Computed values

rev-vdW-DF2 gives the reaction Ni(CH3N(CH3)CH2C(CH3)O)(dmap)* → Ni(dmap)* + CH3N(CH3)CH2C(CH3)O* on Ni(111) (dmap: 1-dimethylamino-2-propoxide) (remark: this method puts whole depositions too far uphill) a reaction energy for separately adsorbed reactants and products of -0.09 eV.

rev-vdW-DF2 predicts that the cyclo[CH(SiI2)CHCHCHCH](a) → Cp(a) + SiI2(a) step on a Mo3Si(110) slab with Si termination (remark: not checked against measurements) has a reaction energy for separately adsorbed reactants and products of 0.25 eV.

optB88-vdW//rev-vdW-DF2 gives the reaction CoCp(CO)2* → Co(cyclo[CCHCHCHCH])(CO)2* + H* on Co/Si-terminated CoSi(100) (remark: this method puts whole depositions too far uphill) a reaction energy for separately adsorbed reactants and products of -0.17 eV.

rev-vdW-DF2//r²SCAN+rVV10 gives the reaction [C2H5O]* + Hf(MeCp)2Me(OMe) → Me* + [C2H5O]Hf(MeCp)2(OMe) (Hf(MeCp)2Me(OMe) = methoxo(methyl)bis(methylcyclopentadienyl)hafnium) at a full inhibitor layer of ethanol (bound by EtOH → C2H5O* + ½ H2; 4.7 per nm²), less one molecule per cell, on bare Cu(111) (1.48 nm² cell) (remark: not checked against measurements) a reaction energy from the separated reactants to the adsorbed products of -1.23 eV and a ΔE_rxn (separated reactants → separated products) of -0.59 eV.

optB88-vdW//r²SCAN+rVV10 predicts that the reaction Ru(tmm)(CO)3 → Ru(tmm)(CO)2* + CO (Ru(tmm)(CO)3 = tricarbonyl(trimethylenemethane)ruthenium) at a full inhibitor layer of butanal (bound by butanal → C4H8O*; 0.9 per nm²) on a-Si3N4 slab terminated by NH2 (4.3 nm⁻²) and NH (4.3 nm⁻²) (1.16 nm² cell) (remark: not checked against measurements; its edge-sharing tetrahedra may be unusually reactive; one patch of a glass that a learned potential made; the slab has a lower form) has a reaction energy from the separated reactants to the adsorbed products of -0.23 eV and a ΔE_rxn (separated reactants → separated products) of 0.21 eV.

rev-vdW-DF2 predicts that the conversion of Ta(NH2)Br3* + H* to Ta(NH2)Br2* + HBr* on the N termination of ε-TaN(10-11) (remark: this method puts whole depositions too far uphill) has a reaction energy for separately adsorbed reactants and products of 2.11 eV.

r²SCAN+rVV10//rev-vdW-DF2 gives Al(CH3CH(CH2)CH3)2Cl* dissociation to Al(CH3CH(CH2)CH3)Cl* + CH3CH(CH2)CH3* on the Al/Sc termination of Al3Sc(111) (remark: this method puts whole depositions too far uphill) a reaction energy for separately adsorbed reactants and products of -0.10 eV.

r²SCAN+rVV10//rev-vdW-DF2 predicts that the Al(CH2CHCH2)I2* fragmentation step giving AlI2* + CH2CHCH2* on a NiAl(110) slab with an Al/Ni mixed termination (remark: this method puts whole depositions too far uphill; a bond is so stretched that an adsorbate may be little more than its pieces) has a reaction energy for separately adsorbed reactants and products of 0.32 eV.

RPBE//rev-vdW-DF2 predicts that the reaction Mo(NH)Br* → MoBr* + NH* on Mo/N-terminated β-Mo2N(001) (remark: this method puts whole depositions too far uphill) has a reaction energy for separately adsorbed reactants and products of 0.45 eV.

rev-vdW-DF2//r²SCAN+rVV10 predicts that the reaction Mo(PhEt)2 → C16H19Mo* + H* (by C-H scission; Mo(PhEt)2 = bis(ethylbenzene)molybdenum) on clean (110) facet of W (1.13 nm² cell) (remark: not checked against measurements; a structure isn't fully relaxed) has a reaction energy from the separated reactants to the adsorbed products of -4.14 eV.

RPBE//rev-vdW-DF2 gives the bond scission of adsorbed CH2NH that gives CH2* and NH* on the Al-terminated (100) surface of RuAl (remark: not checked against measurements) a reaction energy for separately adsorbed reactants and products of 0.23 eV.

r²SCAN+rVV10//rev-vdW-DF2 gives the reaction Ti(CH3NCH2)(N(CH3)2)* → Ti(N(CH3)2)* + CH3NCH2* on Al-terminated Al3Ti(110) (remark: this method puts whole depositions too far uphill; may include the slab's own magnetism; the program warned about an electronic state) a reaction energy for separately adsorbed reactants and products of 1.31 eV.

RPBE//r²SCAN+rVV10 gives the reaction Cl* + H* → HCl(g) (recombinative desorption) at neighbouring atoms of two dimers in one row (Si-Cl and Si-H) on H-passivated Si0.75Ge0.25(001)-2×1, except at the reaction site (2.41 nm² cell) (remark: not checked against measurements; one random arrangement of the alloy) an energy change of reaction, final state = separated products of 2.77 eV, an energy of reaction to the adsorbed products (desorption not included) of 2.87 eV and a desorption energy of the gaseous product of -0.10 eV.

HSE06-D3(BJ)//r²SCAN+rVV10 gives the reaction Hf(NMe2)4 → Hf(NMe2)3* + NMe2* (Hf(NMe2)4 = tetrakis(dimethylamido)hafnium) at a full inhibitor layer of bis(dimethylamino)dimethylsilane (bound by SiMe2(NMe2)2 + H* → SiC4H12N* + C2H7N; 1.4 per nm²), less one molecule per cell, on OH-covered Cu2O(100) (5.6 bridging OH per nm²), a model for native Cu oxide (1.43 nm² cell) (remark: not checked against measurements; in the adsorbed product the ligand only bridges to the surface) a reaction energy from the separated reactants to the adsorbed products of -1.51 eV.

rev-vdW-DF2 on r²SCAN+rVV10 geometries predicts that the reaction Si-H + HCl → Si-Cl + H2 of one molecule with one Si-H bond in a-SiCN:H with 39 at.% H (modeled as Si36N22C28H54) (at one 1.49 Å bond picked as typical, with the attacked Si bonded to 1 H, 2 N and 1 C, and the leaving H to 1 Si) (remark: the same calculation in r2SCAN+rVV10 missed its lab check on reaction energies; the glass is a bond-switching model) has a reaction energy (relative to the gas-phase molecule and pristine glass, by-product in the gas phase, negative if exothermic) of -0.89 eV.

optB88-vdW//rev-vdW-DF2 gives the reaction Ti(N(CH3)2)3Cp(NH)* → Ti(N(CH3)2)2Cp(NH)* + N(CH3)2* on N/Ti-terminated TiN(100) (remark: this method puts whole depositions too far uphill) a reaction energy for separately adsorbed reactants and products of -1.35 eV.

RPBE//rev-vdW-DF2 predicts that the reaction BH3* + Br* → BH2* + HBr* on Mo(110) (remark: not checked against measurements) has a reaction energy for separately adsorbed reactants and products of 2.29 eV.

PBE0-D3(BJ) on r²SCAN+rVV10 geometries predicts that the reaction Si-Si + H2 → Si-H + H-Si of one molecule with one Si-Si bond in hydrogenated amorphous silicon, with 10% H (modelled as H12Si108) (lowest found in a search over such bonds) (remark: the same calculation in r2SCAN+rVV10 missed its lab check on reaction energies; a learned potential made the glass; some cells of the glass have a lower form) has a reaction energy ΔE referenced to the isolated molecule and the bare glass, negative if favorable of -1.42 eV.

RPBE//rev-vdW-DF2 predicts that the bond scission of adsorbed CH2CNCH2 that gives CH2NC* and CH2* on the Si-terminated (111) surface of CoSi2 (remark: not checked against measurements) has a reaction energy for separately adsorbed reactants and products of 0.02 eV.

r²SCAN+rVV10//rev-vdW-DF2 gives the reaction Me-amd* → CH3NC(CH3)NCH2* + H* on Ru(0001) (Me-amd: N,N'-dimethylacetamidinate) (remark: not checked against measurements) a reaction energy for separately adsorbed reactants and products of -0.42 eV.

r²SCAN+rVV10//rev-vdW-DF2 predicts that the elementary step CHOH* → COH* + H* on Si-terminated MoSi2(10-11) (hexagonal phase) (remark: not checked against measurements) has a reaction energy for separately adsorbed reactants and products of 0.13 eV.

rev-vdW-DF2 predicts that the surface reaction Al(CH3)_ad → Al_ad + CH3_ad on Co(0001) (remark: this method puts whole depositions too far uphill) has a reaction energy for separately adsorbed reactants and products of 0.52 eV.

RPBE//rev-vdW-DF2 gives the Ni(CH2CHCH2)(CH2CHCH)* fragmentation step giving Ni(CH2CHCH2)* + CH2CHCH* on a NiSi(111) slab with an Ni/Si mixed termination (remark: this method puts whole depositions too far uphill) a reaction energy for separately adsorbed reactants and products of -0.57 eV.

r²SCAN+rVV10 predicts that the reaction O-H* + Ge2H6 → O-GeH3* + GeH4 on methylated amorphous SiO2 (a model of SiOCH), with 2.8 Si-CH3 and 1.4 OH per nm² (1.45 nm² cell) (remark: not checked against measurements; one patch of a glass that a learned potential made; the slab may have a lower form) has a reaction energy from the separated reactants to the adsorbed products of -0.39 eV, a ΔE_rxn (separated reactants → separated products) of -0.07 eV and a desorption energy of the gaseous by-product of 0.32 eV.

rev-vdW-DF2//r²SCAN+rVV10 predicts that the reaction MoCl5 → MoCl4* + Cl* at a full inhibitor layer of acetylacetone (enol) (bound by Hacac + OH* → C5H7O2* + H2O; 3.0 per nm²), less one molecule per cell, on hydroxylated m-ZrO2(-111), bridging OH coverage 4.5 nm⁻² (1.33 nm² cell) (remark: not checked against measurements; the reference layer relaxed to a lower form) has a reaction energy from the separated reactants to the adsorbed products of -1.52 eV.

r²SCAN+rVV10//rev-vdW-DF2 gives the reaction RhCp(CO)* → Rh(Cp)* + CO* on Rh(211) (remark: this method puts whole depositions too far uphill; the slab's lower magnetic state isn't used) a reaction energy for separately adsorbed reactants and products of -0.14 eV.

optB88-vdW//r²SCAN+rVV10 gives the reaction Ru(dmbd)(CO)3 → C9H9O3Ru* + H* (by C-H scission; Ru(dmbd)(CO)3 = tricarbonyl(2,3-dimethylbutadiene)ruthenium) on clean (111) facet of Pt (1.07 nm² cell) (remark: not checked against measurements; its electronic state is in doubt) a reaction energy from the separated reactants to the adsorbed products of -2.38 eV.

HSE06-D3(BJ)//r²SCAN+rVV10 gives the etch step HF(g) → F (on 3 Y) + H (on 1 O) (HF splitting its H-F bond, starting over Y and O) on bare (111) facet of bixbyite-structured Y2O3 (1.94 nm² cell) (remark: not checked against measurements) a reaction energy ΔEr from the isolated reactants to the product of -2.92 eV.

optB88-vdW//r²SCAN+rVV10 gives the reaction Mo(CO)6 → Mo(CO)5* + CO at a full inhibitor layer of ethanol (bound by EtOH + OH* → C2H5O* + H2O; 5.4 per nm²), less one molecule per cell, on a-Al2O3 (7.2 OH/nm²) (1.11 nm² cell) (remark: not checked against measurements; one patch of a glass that a learned potential made; the slab has a lower form) a reaction energy from the separated reactants to the adsorbed products of 1.69 eV.

optB88-vdW//rev-vdW-DF2 predicts that the dissociation of adsorbed NH3 into adsorbed NH2 and H on the Hf/N-terminated HfN(100) surface (remark: not checked against measurements; the program warned about an electronic state) has a reaction energy for separately adsorbed reactants and products of -0.59 eV.

optB88-vdW//rev-vdW-DF2 predicts that the Rh(CH2CHCH2)2(CH2CHCH)* fragmentation step giving Rh(CH2CHCH2)2* + CH2CHCH* on a RhAl(110) slab with an Al/Rh mixed termination (remark: this method puts whole depositions too far uphill) has a reaction energy for separately adsorbed reactants and products of -0.20 eV.

HSE06-D3(BJ)//r²SCAN+rVV10 gives the reaction O-H* + RuCpEt(CO)2 → O-Ru(C5H5)(CO)2* + C2H6 (RuCpEt(CO)2 = dicarbonyl(cyclopentadienyl)(ethyl)ruthenium) on a-HfO2 (6.7 OH/nm²) (1.19 nm² cell) (remark: not checked against measurements; one patch of a glass that a learned potential made) a reaction energy from the separated reactants to the adsorbed products of -1.22 eV, a ΔE_rxn (separated reactants → separated products) of -0.83 eV and a desorption energy of the gaseous by-product of 0.39 eV.